With HISS, we obtain for an O vacancy with 2 N in place of 2 O beside it near the interface of amorphous SiO2 on amorphous InGaZnO4 (0.3 Å into the amorphous SiO2 from interface 1) (remark: one site in one model; a metastable level in HSE06; the defect moves or rebonds away from this site; includes a wider rearrangement of the stack; the same calculation in HSE06 missed its lab check) a transition level above valence band of amorphous InGaZnO4 (+1/0) of 1.67 eV.
Calculations on nitrogen on the oxygen site near the interface of a-Al2O3 on a-InGaZnO4 (6.5 Å into the a-InGaZnO4 from interface 1) with TASK (remark: one site in one model; one charge is only metastable; the glass itself may hold the carrier; includes a wider rearrangement of the stack; its depth differs with its charge; the same calculation in HSE06 missed its lab check) yield a transition level above valence band of amorphous InGaZnO4 (+4/+3) of -0.32 eV.
Calculations on Zn on Hf's site near the interface of amorphous HfO2 on amorphous InGaZnO4 (1.3 Å into the amorphous HfO2 from interface 2, at a site bonded to 6 O) with TASK (remark: one site in one model; the glass itself may hold the carrier; includes a wider rearrangement of the stack; involves a charge at which the stack's own anions bond to each other; the same calculation in HSE06 missed its lab check) yield a transition level above valence band of amorphous InGaZnO4 (+2/0) of 0.61 eV.